Compound; Space group; Case; Theory; Electron work function [eV]
(010) ZrTiSi2 surface; Pmc21; t_film = 5.1 Å; DFT-LDA; 4.2